Compound, Case, Theory, Remark, C-H bond length (charge state 0) [Å], Harmonic C-H stretch wavenumber (charge state 0) [cm-1], Anharmonic C-H stretch wavenumber (charge state 0) [cm-1], Harmonic C-D stretch wavenumber (charge state 0) [cm-1], Anharmonic C-D stretch wavenumber (charge state 0) [cm-1]
regular C-C bond with added 2 H near the interface of SiO2 on the polar faces of 4H-SiC (model 4), "at a depth of 1.1 Å in 4H-SiC, measured from interface 1 between its Si face (0001) and SiO2", r²SCAN, one site in one model; the defect moves or rebonds away from this site; this method missed its lab check, 1.095, 3001, 2877, 2203, 2136